Simulation summary

- MgPdF4 [Cmmm], (010) surface, 10.0 Å film: HISS (remark: doubtful: it includes the strain energy of another functional's geometry) specific surface energy 0.5 J/m²
- Ca2Cu3O5 [Cmmm], (100) surface, 7.7 Å film: WC specific surface energy 1.2 J/m²
- MgZnO2 [I41/amd], (001) surface, 10.6 Å film: PBEsol+D3(BJ) (remark: doubtful: it includes the strain energy of another functional's geometry) specific surface energy 1.3 J/m²
- La2Se3 [R-3c], (0001) surface, 13.0 Å film: DFT-PBEsol specific surface energy 0.3 J/m²
- Pd6Ge2Sb [P-62m], (10-10) facet, 6.2 Å thick layer: HSE03 (remark: doubtful: it includes the strain energy of another functional's geometry) specific surface energy 1.3 J/m²
- Sr2Ga2Ge [C2/m], (010) surface, 4.2 Å film: hybrid DFT (HSE06) (remark: doubtful: it includes the strain energy of another functional's geometry) specific surface energy 0.7 J/m²
- Y3Cu2 [Cmmm], (100) surface, 8.9 Å film: DFT (LDA) (remark: doubtful: it includes the strain energy of another functional's geometry) specific surface energy 1.3 J/m²
- Ba2Ti3Se8 [C2/m], (1 1 0) facet, 19.8 Å thick layer: DFT (r2SCAN) specific surface energy 0.2 J/m²
- Sr2Ca4La [P3m1], (11-20) facet, 3.9 Å thick layer: DFT-PBEsol specific surface energy 0.6 J/m²
- Sc3CoCu2 [P4/mmm], (1 0 1) facet, 9.0 Å thick layer: MS-B86bl (remark: doubtful: it includes the strain energy of another functional's geometry) specific surface energy 1.8 J/m²
- Ti3Ir2NiInAl2 [Amm2], (010) surface, 12.5 Å film: SevenNet-l3i5 (machine-learned potential) specific surface energy 2.1 J/m²
- NaCoNi2O6 [C2/m], (0 1 0) facet, 12.5 Å thick layer: DFT-PBEsol specific surface energy 1.5 J/m²
- MgPd2Cu [Fm-3m], (110) surface, 10.7 Å film: DFT (LDA) (remark: doubtful: it includes the strain energy of another functional's geometry) specific surface energy 1.6 J/m²
- Cs2TcF6 [P-3m1], (11-20) surface, 9.3 Å film: PET-OMAD-S (machine-learned potential) specific surface energy 0.3 J/m²
- ScPd6Ga2 [C2/m], (0 1 0) facet, 9.0 Å thick layer: DFT (r2SCAN) (remark: doubtful: the cells may differ in a second way, such as a distortion that only some of them made, so their differences needn't come from the stated change) specific surface energy 1.2 J/m²
- Cs2TlSb [Imm2], (1 0 0) facet, 9.2 Å thick layer: DFT (r2SCAN) specific surface energy 0.2 J/m²
- Ru4Ir4Ni [I4/mmm], (110) surface, 11.3 Å film: SevenNet-l3i5 (machine-learned potential) specific surface energy 2.7 J/m²
- TiVFeCo [F-43m], (1 1 0) facet, 8.2 Å thick layer: DFT-PBEsol specific surface energy 2.3 J/m²
- FeCo4Ni2 [R3m], (11-20) facet, 6.1 Å thick layer: DFT (r2SCAN) specific surface energy 2.5 J/m²
- Y2TeS [P63/mmc], (11-20) facet, 8.0 Å thick layer: hybrid DFT (HSE06) (remark: doubtful: it includes the strain energy of another functional's geometry) specific surface energy 1.0 J/m²
- BaLaCuS3 [P21/m], (010) surface, 8.1 Å film: MACE-MPA-0 (machine-learned potential) specific surface energy 0.6 J/m²
- Bi2InO4F [C2/m], (0 1 0) facet, 6.8 Å thick layer: DFT (r2SCAN) specific surface energy 0.8 J/m²
- Sr2Ag6Sn [P-3m1], (11-20) facet, 11.9 Å thick layer: vdW-DF2 (remark: doubtful: it includes the strain energy of another functional's geometry) specific surface energy 0.4 J/m²
- Rh5AgIn4 [P4/mmm], (1 1 0) facet, 9.0 Å thick layer: PET-MAD-S 1.6 (machine-learned potential) specific surface energy 1.4 J/m²
- Ta2Co3Sn [P63/mmc], (10-10) facet, 12.9 Å thick layer: DFT (r2SCAN) specific surface energy 2.9 J/m²
- Au4Si [C2221], (0 0 1) facet, 11.7 Å thick layer: DFT (r2SCAN) specific surface energy 0.9 J/m²
- Rh3Ga [Pmmn], (100) surface, 8.7 Å film: DFT-PBEsol specific surface energy 1.9 J/m²
- PdTl2F6 [Fm-3m], (110) surface, 12.1 Å film: DFT-PBEsol specific surface energy 0.1 J/m²
- UPO4Cl [Cmcm], (001) surface, 3.5 Å film: MS-PBEl (remark: doubtful: it includes the strain energy of another functional's geometry) specific surface energy 0.5 J/m²
- BaAl2Ge2 [I4/mmm], (1 0 0) facet, 6.4 Å thick layer: DFT-PBEsol specific surface energy 0.8 J/m²
- KGeO6I [P312], (11-20) surface, 7.6 Å film: DFT (LDA) (remark: doubtful: it includes the strain energy of another functional's geometry) specific surface energy 1.1 J/m²
- Sc3Ir2Zn [P4/mmm], (1 0 1) facet, 12.1 Å thick layer: DFT-PBEsol specific surface energy 2.2 J/m²